DFT results

Task: estimate the r2SCAN+rVV10 result for monoclinic BrClH2Rb4 [No. 10].
Answer: nearest neighbours (Rb–H) 3.03 Å, nearest neighbours (Rb–Cl) 3.27 Å and nearest neighbours (Rb–Br) 3.33 Å

Task: estimate the r2SCAN result for Sc4PdAu2Zn [R-3m].
Answer: nearest neighbours (Sc–Au) 2.84 Å, nearest neighbours (Sc–Pd) 2.84 Å and nearest neighbours (Sc–Zn) 2.92 Å

Q: What does r2SCAN give for orthorhombic AlBiO3 [No. 62]?
A: The nearest neighbours (Al–O) is 1.92 Å and the nearest neighbours (Bi–O) is 2.38 Å.

Task: estimate the r2SCAN result for Sr2Pd4ZnGa3 [P-4m2].
Answer: nearest neighbours (Pd–Ga) 2.53 Å, nearest neighbours (Pd–Zn) 2.57 Å and nearest neighbours (Sr–Pd) 3.34 Å

Q: What does r2SCAN give for rhombohedral CaMgPd4Sn2 [No. 166]?
A: The nearest neighbours (Mg–Pd) is 2.59 Å, the nearest neighbours (Pd–Sn) is 2.73 Å and the nearest neighbours (Ca–Pd) is 3.01 Å.

Task: estimate the r2SCAN result for SrZn11 [I41/amd].
Answer: nearest neighbours (Zn–Zn) 2.57 Å and nearest neighbours (Sr–Zn) 3.29 Å

Task: estimate the r2SCAN+rVV10 result for tetragonal BaOSnSr2 [No. 123].
Answer: nearest neighbours (Sr–O) 2.60 Å, nearest neighbours (Ba–O) 2.66 Å and nearest neighbours (Ba–Sn) 3.67 Å

Q: What does r2SCAN+rVV10 give for La6As3Te2Se [C2/m]?
A: The nearest neighbours (La–As) is 3.02 Å, the nearest neighbours (La–Se) is 3.16 Å and the nearest neighbours (La–Te) is 3.23 Å.

Task: estimate the r2SCAN result for BaTaO2N [P4mm].
Answer: nearest neighbours (Ta–N) 1.84 Å, nearest neighbours (Ta–O) 2.04 Å and nearest neighbours (Ba–O) 2.84 Å

Task: estimate the r2SCAN+U result for orthorhombic Co2MgMn2O8 [No. 44].
Answer: nearest neighbours (Mn–O) 1.86 Å, nearest neighbours (Co–O) 1.90 Å and nearest neighbours (Mg–O) 1.94 Å

Task: estimate the r2SCAN result for tetragonal GdRhSi2Tc [No. 119].
Answer: nearest neighbours (Rh–Si) 2.39 Å, nearest neighbours (Tc–Si) 2.39 Å and nearest neighbours (Gd–Tc) 3.20 Å

Task: estimate the r2SCAN+U+rVV10 result for monoclinic Cl5MnPu [No. 15].
Answer: nearest neighbours (Mn–Cl) 2.37 Å and nearest neighbours (Pu–Cl) 2.71 Å